rMS-RPBEl predicts that Ca2PtGe2 (C2/m) has a N(E) within ~0.4 eV of EF of 0.406 states/eV per atom.

r²SCAN+SOC gives the (11-20) facet of NbAu2 intermetallic (#191) (4.6 Å thick) an E_vac − EF of 5.00 eV.

vdW-DF-cx gives the (010) facet of CaLaAgTe3 (calcium lanthanum silver telluride) (#11) (4.3 Å thick) (remark: doubtful: it includes the strain energy of another functional's geometry) a surface formation energy of 0.68 J m-2.

r²SCAN+rVV10 predicts that CrSb3SeS7 (R3m) has a density ρ of 4.401 g cm⁻³, a mean distance to the closest neighbouring atom of 2.497 Å, a unit-cell edge length a of 7.271 Å, a lattice parameter c of 17.82 Å, a mean nearest-neighbour (NN) distance of sulfur for a coordination number of 3 of 2.539 Å and a mean nearest-neighbour (NN) distance of selenium for a coordination number of 3 of 2.719 Å.

GGA-PBEsol gives phosphorus replacing boron (PB) (6-fold site) in Ru2B3 (ruthenium boride) (#194) (site fraction 1/24) a N(E) within ~0.4 eV of EF of 0.263 states/eV per atom.

r²SCAN+SOC predicts that Ta9Nb2 intermetallic (#12) has a N(E) within ~0.4 eV of EF of 1.305 states/eV per atom.

optB86b-vdW gives the (101) facet of MnGe2 (manganese germanide) (#140) (13.2 Å thick) a magnetization M of 0.66 μ_B/atom.

HSE03 predicts that a (111)-oriented film of CoPt3 intermetallic (~11 Å thick, outermost Co replaced by Zn) has a magnetization M of 0.54 μ_B/atom.

HSE predicts that neutral hydrogen in an interstitial position (H(i)) in HfZrGe2O8 (#6) (simulation box of 24 atoms) has a calculated widest gap in the density of states around EF of 3.611 eV and a calculated E_LUMO − E_HOMO of 0.000 eV.

LDA gives a neutral native gallium interstitial (Ga(i)) in In3Ga2P4Sb (#1) (simulation box of 40 atoms) a calculated widest gap in the density of states around EF of 0.275 eV and a calculated E_LUMO − E_HOMO of 0.000 eV.

r²SCAN predicts that NaCl-type radium oxide has a calculated band-gap energy of 2.25 eV.

Stillinger-Weber (force field) predicts that CdHgZn2Te4 (cadmium mercury zinc telluride) (#82) has a bulk elastic modulus of 48 GPa.